DFT results

With r2SCAN+rVV10, we obtain for tetragonal SnBeAg₂Te₄ in I-42m a number of 4d electrons per silver atom in filled states of 9.9, a centroid of the occupied Ag 4d PDOS (EF = 0) of -4.17 eV, a number of 5s electrons per tin atom in filled states of 1.4, a centroid of the occupied Sn 5s PDOS (EF = 0) of -8.32 eV, a number of 5p electrons per tin atom in filled states of 2.2 and a number of 5s electrons per tellurium atom in filled states of 1.7.